Calculated properties

compound	system	functional	remark	outward E_kin of Cl after escape (estimate for 6.255 eV recoil) [eV]
rearranged form of amorphous Al2O3 with OH, then modified (added HCl: 0.9 per nm²)	recoil ejection of Cl from the surface, kick along the outward normal to the Cl atom, which has 1 Cl-Al bond to the surface and lies 0.34 Å below the highest atom, 1.11 nm² cell at 0 K	r2SCAN molecular dynamics	not checked against measurements; it probably comes clear as an ion, and the cost of making it neutral is counted; a learned potential made the glass	0.04